Computed values

binary-encounter-Bethe (BEB) theory on Hartree-Fock orbitals with an ωB97M-V threshold run on gaseous Si(O)H, name: hydridooxosilicon finished: total electron ionization (EI) cross-section maximum = 4.90 Å²
r²SCAN+rVV10 run on perovskite SrTiO3 supercell of 8 formula units with 2 Ti replaced by Y and 1 O removed, lowest-energy config. found, stress = 0, SG P1, pseudocubic a ≤ b ≤ c (remark: not checked against measurements; the cell is polar, so this may be a frozen ferroelectric's response; omits the quantum motion that keeps real SrTiO3 non-polar; includes local shifts around the defects) finished: ionic polarization calculated from formal charges = 13.8 μC/cm²
r²SCAN-D4//ωB97X-D3(BJ) run on the gas-phase ion-pair formation e⁻ + Si(SiMe3)F2 → Si(SiMe3)F⁺ + F⁻ + e⁻ (remark: not checked against measurements) finished: 0 K thermochemical limit for the reaction = 9.65 eV
r²SCAN with semicore states run on amorphous phase of In-Ga-Zn-O with 1:2:1 cation stoichiometry, In atom (bonded to 5 O at 2.09 to 2.39 Å), pristine, quenched model 2 (remark: such values missed their lab check, which had only other elements; a learned potential made the glass) finished: indium-115 quadrupolar coupling C_Q = -233 MHz
optB88-vdW//r²SCAN+rVV10 run on (3 NH2 + 1 NH3) per 4 top Al atoms on AlN(0001), reaction N-H* + Mo(NtBu)2(NMe2)2 → N-Mo(NtBu)2(NMe2)* + HNMe2 (Mo(NtBu)2(NMe2)2 = bis(tert-butylimido)bis(dimethylamido)molybdenum), surface cell area 1.00 nm² (remark: r2SCAN+rVV10 missed its lab check on barriers; a lower path may exist; the polar slab has an unscreened field) finished: transition-state level, with the zero of energy at the separated reactants = 0.06 eV
transition-state theory on optB88-vdW//r²SCAN+rVV10 run on amorphous HfO2 with 6.7×10¹⁴ OH/cm², reaction WF6 → WF5* + F*, at a gas pressure of 10 Pa, in a 1.19 nm² simulation cell (remark: r2SCAN+rVV10 missed its lab check on sticking probabilities; a higher saddle may lie on the way; includes a rearrangement of the surface; one patch of a glass that a learned potential made; other bonds change too) finished: lg(k/s⁻¹) for the reaction starting from the adsorbed state, 250 °C = 6.4
harmonic transition-state theory on RPBE//rev-vdW-DF2 run on reaction SiICH2CHCH2(a) → SiCH2CHCH2(a) + I(a) on IrSi(011), Si termination, b < a < c axis convention finished: base-10 logarithm of the forward reaction rate constant in s⁻¹ at 200 °C = 7.9, base-10 logarithm of the forward reaction rate constant in s⁻¹ at 300 °C = 8.8, base-10 logarithm of the forward reaction rate constant in s⁻¹ at 400 °C = 9.4, log₁₀(k_−1/s⁻¹), reverse step, per site with θ = 1 for each reacting adsorbate, T = 300 °C = 5.5
PBEsol on HSE06 geometries run on alpha-aluminium oxide (space group R-3c, rhombohedral), Zr-on-Al substitution (Zr(Al)), charge 0, spin 1/2, about C1 symmetry, nucleus: Al with 6 O at 1.83 to 1.98 Å, 3.64 Å from the atom with the most spin finished: ²⁷Al CQ = -3.03 MHz, net spin within the atom's Voronoi cell = 0.005 electrons
optB88-vdW on rev-vdW-DF2 geometries run on bare Cu(111) substrate, ordered monolayer of the phosphonic acid C18H39O3P (R-PO(OH)2 → RPO3* + H2, R = octadecyl), areal density 3.64 nm⁻², 1-molecule supercell (remark: not checked against measurements) finished: ΔE_rxn per molecule (vs uncoated surface + gas, negative if favourable) = -2.41 eV
PBE0-D3(BJ) run on gaseous MoO2(OEt)2 finished: molecular dipole moment = 4.00 D, E_HOMO = -8.61 eV, calculated HOMO-LUMO energy gap = 6.84 eV, zero-point vibrational energy = 386.9 kJ mol⁻¹, standard-state entropy at 298 K = 462 J/(mol K), harmonic IR peak position of the most intense band = 1124 1/cm
DFT (PBEsol) run on Si substituting for Mo at the coincidence interface of tetragonal MoSi2(110) with Ti(0001), antisite coverage of one per 0.71 nm², surface unit cells matched 4:9, relative rotation 0.1°, 2.8% and 2.5% strain on Ti (remark: the same calculation in r2SCAN missed its lab check; an idealized interface, with no sites tried inside the Ti; a lower, rearranged form isn't counted; the conductor would break within itself first) finished: Rice-Wang change in the work of separation per antisite atom, antisite on the Ti fracture surface (negative if embrittling) = 0.25 eV
DFT (r2SCAN) run on amorphous phase of In-Ga-Zn-O with 3:1:1 cation stoichiometry, O atom (bonded to 4 In; 3.95 Å from the defect) at interstitial H (charge +1; as a hydroxyl; nearest metals Zn at 2.4 Å, In at 2.6 Å, Ga at 2.7 Å, In at 3.1 Å and In at 3.1 Å) (remark: not checked against measurements; a learned potential made the glass; without the cell's charged background, about 0.2 eV higher per unit of positive charge; with the core hole its sign may differ) finished: initial-state chemical shift of the O 1s binding energy from its mean in the defect-free film = 0.15 eV, initial-state contribution to the O 1s binding energy shift, referenced to the same atom with no defect present = 0.31 eV